Calculated properties

crystal & symmetry & system & functional & result \\
\hline
ScTi$_{2}$W$_{2}$MoC$_{6}$ & R3m & - & DFT (r2SCAN) & bulk modulus K 303 GPa \\
Sc$_{2}$SbSe & R$\bar{3}$m & spin-orbit: if heavy & Ziman's formula (on r²SCAN's electron-phonon coupling, with PBEsol's spin-orbit correction) & phonon-limited TCR at 300 K (r2SCAN, including any SOC correction) 0.364 % per K \\
La$_{4}$GeI$_{5}$ & C2/m & - & r²SCAN+rVV10, from the optical spectrum & intraband plasma frequency 1.82 eV \\
In$_{3}$AsSe$_{3}$ & Cm & - & HSE06 with spin-orbit coupling where it matters, over all directions & electron effective mass 0.12 mₑ \\
Al$_{6}$As$_{4}$O$_{15}$ & P$\bar{1}$ & - & DFT (r2SCAN) & elastic shear modulus 38 GPa; Young's modulus of elasticity 97 GPa \\
KBaCu$_{2}$Sb$_{2}$ & Pnnm & - & the Boltzmann equation for a metal (on r²SCAN's electron-phonon coupling, with PBEsol's spin-orbit correction) & r2SCAN electron mean free path at 300 K, including any spin-orbit correction 17.6 nm; ρ$_{ph}$(300 K) from r2SCAN with any SOC correction 21.41 μΩ·cm; ρ(300 K) for 8 nm × 8 nm wire (r2SCAN, SOC-corrected where applicable) 26.9 μΩ·cm; Drude momentum relaxation time of electrons at 300 K in r2SCAN, with any spin-orbit coupling correction included 22.4 fs; electrical resistivity anisotropy ratio (max/min) 306.78; lowest principal resistivity ρ$_{min}$ at 300 K (phonon scattering only) 13.94 μΩ·cm \\
CdBe$_{4}$Te$_{5}$ & I$\bar{4}$m2 & - & hybrid DFT (HSE06) & calculated direct band gap 2.50 eV \\
CaCu$_{2}$Ga (110) & Pna2$_{1}$ & - & DFT (r2SCAN) & workfunction 2.78 eV \\
CuPt$_{3}$O$_{4}$ & Pmna & temperature: 300 & Boltzmann equation in r²SCAN+rVV10 & ⟨Γ/ω⟩ (phonon BTE, r2SCAN, 300 K) 0.44 %; wave-like tunneling fraction of the lattice thermal conductivity at 300 K from the Boltzmann transport equation with r2SCAN 0.33 % \\
Hg3SnF6 & C2/m & - & B3LYP & magnetization M 0.00 μB/atom \\
Ag$_{2}$MgGeS$_{4}$ & Pc & - & DFT (r2SCAN) & calculated density 4.08 g/cm³; energy relative to competing phases 0 meV atom⁻¹; cohesive energy per atom 3.55 eV atom⁻¹ \\
InAl$_{3}$O$_{6}$ & Pna2$_{1}$ & - & DFT (r2SCAN) & elastic shear modulus 77 GPa; Young's modulus of elasticity 200 GPa \\
ZrNb$_{2}$C$_{3}$ & P6$_{3}$/mmc & - & DFT (r2SCAN) & volume per atom 12.0 Å³/atom \\
LiMoO$_{2}$ & R$\bar{3}$m & - & r²SCAN+U, at 0 K, by one route & spontaneous polarisation 0 μC/cm² \\
PaRuGe & P2$_{1}$/m & - & DFT (r2SCAN) & current spin polarisation (positive for majority spin) 0.00 %; smallest principal value of the plasma frequency tensor 1.84 eV; maximum directional plasma frequency ω$_{p}$,max 2.77 eV; ρ$_{0λ}$ 23.0 10⁻¹⁶ Ω m²; minimum ρλ over the transport axes 14.0 10⁻¹⁶ Ω m²; ρ$_{0λ}$ along the worst transport axis 36.0 10⁻¹⁶ Ω m² \\
NaNbS2 & P63/mmc & - & r²SCAN+rVV10 & formation energy -1.45 eV atom⁻¹ \\